Compound & Case & Method & Remark & pre-reaction adsorption energy (negative = favorable) [eV] & ΔE (separated reactants → separated products) [eV] & Reaction energy from separated reactants to separated products at the most favorable site found [eV] & Energy change on forming the adsorbed products from the separated reactants [eV] & E$_{des}$ of the gaseous product [eV] \\
\hline
hydroxylated (101) face of α-cristobalite (SiO$_2$) bearing 4.9 Q³ silanols per nm² & etch step (*O)HfF3 + HF(g) → *OH + HfF4(g) (HF breaking the last Hf-O back bond; once the site has reacted with 2 HF; Hf in place of the reacting Si atom; the site also has a dative bond to *OH), cell area 1.63 nm² & r2SCAN+rVV10 & not checked against measurements; the reference surface relaxed to a lower form & -0.75 & 0.96 & 0.84 & -0.76 & 1.72 \\